hexagonal ScCuGe(10$\bar{1}$1) surface (space group P$\bar{6}$2m, hexagonal) by DFT-r2SCAN => γ$_{surf}$ 1.66 J m-2